Simulation summary

Within rev-vdW-DF2, the band of the rock of CH3 bonded to N (the highest in wavenumber of 3 such; 3 modes per cell) at the reacting site before the step O-Mo(NMe2)3* → O-MoH(NMe2)2* + MeN=CH2 (earlier: Mo(NMe2)4 binds at O-H and loses NMe2 as HNMe2) on α-cristobalite SiO2(101) with 4.9 single silanols per nm² (1.6 nm² cell) (remark: such values missed their lab check in r2SCAN+rVV10) is found to have a harmonic vibrational frequency (intensity-weighted average) of 1217 cm^-1.